Calculated properties

Crystal & Space group & System & experimental value & Theory & Remark & Result \\
\hline
CuAu-ordered In₀.₅Ga₀.₅Sb & P-4m2, tetragonal & - & In0.5Ga0.5Sb (alloy, F-43m): band gap 0.34 eV & HSE & - & calculated E_g^dir 0.40 eV \\
holmium orthoferrite perovskite & - & - & - & r²SCAN+rVV10 & - & m*_DOS,e 2.86 m₀; DOS effective mass m_d* for holes 3.43 m₀; minimum interband spacing to the next-higher band over near-edge electron states 0.01 eV; lightest principal electron mass 1.82 m₀; maximum directional electron effective mass 5.81 m₀; splitting between the spin-up and spin-down conduction band minima 0.00 eV \\
Ta₄NiAl & P4/nbm, tetragonal & - & - & r²SCAN & - & shear modulus μ 105 GPa; elastic modulus 269 GPa \\
Y₁₆Bi₁₅RuO₄₈ & P1, triclinic & - & - & r²SCAN & the magnetic order is undecided & net spin moment 0.01 Bohr magnetons per atom \\
ordered Hf₀.₅Zr₀.₅C & P4/mmm, tetragonal & - & - & GGA-PBEsol & - & shear modulus μ 180 GPa; elastic modulus 434 GPa \\
Sc₅As₄Te & Immm, orthorhombic & point defect Niᵢ & - & r²SCAN & - & binding energy of an extra nickel atom to the host lattice -0.32 eV; volume change on inserting one Ni atom 10.0 Å³; net cell magnetic moment change ΔM for one added Ni atom 0.00 Bohr magnetons \\
Mg₆Ag₃Cd & P2₁/m, monoclinic & (10-2) facet & - & r²SCAN & - & surface formation energy 0.83 J m-2 \\
Ca₃Mn₂O₇ & Cmc2₁, orthorhombic & - & - & r²SCAN & - & area fraction of the dominant facet family in the Wulff shape 39 %; Wulff-averaged surface energy 1.16 J m-2 \\
YZr₄N & C2/c, monoclinic & - & - & r²SCAN & - & density ρ 6.06 g/cm^3; decomposition energy ΔE_d (compound minus competing phases) 72 meV atom⁻¹; cohesive energy (E_coh) 5.89 eV/atom; Fermi-level density of states 0.92 per eV per atom \\
Hg₃BeTe₄ & I-42m, tetragonal & (001) facet & - & r²SCAN+rVV10 & - & ionization potential 5.09 eV \\
Ti₄MoCo & P3m1, trigonal & - & - & r²SCAN & - & shear modulus μ 40 GPa; elastic modulus 109 GPa \\
Ca32Ti7MoN32 & P1 & - & - & GGA-PBEsol & - & mean atomic volume 15.4 Å³ per atom \\
LiSb₃O₈ & P2₁/c, monoclinic & (101) facet & - & r²SCAN & - & surface formation energy 1.49 J m-2 \\
Tl₇AgTi₈W₈O₄₀F₈ & Cm, monoclinic & (021) facet & - & r²SCAN & - & surface formation energy 0.70 J m-2 \\
V₂Rh₅Ge & Pbam, orthorhombic & (201) facet & - & r²SCAN & - & ΔE_O* (r2SCAN) -1.043 eV \\
ordered Sr₃Sn₀.₁₂₅Ge₀.₈₇₅O₅ & Imm2, orthorhombic & - & - & r²SCANh & - & E_f -2.74 eV/atom \\